Simulation summary

Q: What does HISS give for Cu2MnI4 in I-42m (on the lattice of Cu2CoI4)?
A: The theoretical band gap is 3.83 eV.

Task: estimate the r²SCAN result for PbGe8Si3 in P3m1, No. 156 ([1-100]–[11-20] shear strain: +2.25%).
Answer: theoretical band gap 0.00 eV

Q: What does r²SCAN+SOC give for AuAgIn4 in P4/mmm, No. 123?
A: The theoretical band gap is 0.00 eV.

Task: estimate the r²SCAN result for LiAgAsCl6 in C2.
Answer: theoretical band gap 0.00 eV

Q: What does PBEsol give for HfSiO4 in I-4m2, No. 119?
A: The theoretical band gap is 3.99 eV.
When HfSiO4 (amorphous) is measured, the band gap is 6.0 eV.

Q: What does HSE06 give for K2CdGeS4 in I-4, No. 82?
A: The theoretical band gap is 3.42 eV.

Task: estimate the LDA result for Sc3SeP2 in Immm, No. 71.
Answer: theoretical band gap 0.00 eV

Task: estimate the r²SCAN result for Ca2ScTaO6 in P4/mmm.
Answer: theoretical band gap 3.33 eV

Q: What does SCAN0 give for Mg2HfO4 in Pbam, No. 55?
A: The theoretical band gap is 7.05 eV.

Task: estimate the evGW0@r²SCAN result for SrCd2F6 in P-31m, No. 162.
Answer: theoretical band gap 7.92 eV

Q: What does HSE06 give for Ba2AuAs in R-3m, No. 166 (constrained to the Ba2AuP lattice)?
A: The theoretical band gap is 0.99 eV.

Q: What does rev-vdW-DF2 give for TiPtS2Se2 in P-3m1, No. 164?
A: The theoretical band gap is 0.00 eV.

Q: What does HSE06 give for LaZn2HgSi in Fmm2, No. 42?
A: The theoretical band gap is 0.00 eV.

Q: What does HSE06 give for Ag4Ni in C2/m, No. 12?
A: The theoretical band gap is 0.00 eV.

Q: What does PBEsol give for CdCuOS in P4/nmm, No. 129 ((100) in-plane biaxial strain of -0.75%)?
A: The theoretical band gap is 0.00 eV.

Q: What does HSE06 give for SrSi in Pnma, No. 62?
A: The theoretical band gap is 0.00 eV.